DFT results

r2SCAN run on monoclinic HfO2 (P21/c, monoclinic), N interstitial paired with a N interstitial, charge +2, on the O site with 3 Hf at 2.04 to 2.14 Å, atom: Hf with 7 O at 2.00 to 2.24 Å and 2 N at 2.74 to 2.82 Å, 2.7 Å from the defect finished: ground-state Bader charge of Hf = 2.59 e, shift in the QTAIM atomic charge of Hf from its value in the defect-free crystal = -0.06 e